Computed values

## Ti2CrZn (P4/mmm), (110) face, 10.8 Å slab
PET-OMat-S (machine-learned potential) results
E_surf: 2.00 J/m^2

## CsBeBr3 (R3m), substitutional selenium impurity at the bromine site (Se_Br), sublattice concentration 1/27
HSE06 results
remark: doubtful: it relaxed to a cell whose proportions differ from the given one's by over 8%
substitution energy E_sub: 2.41 eV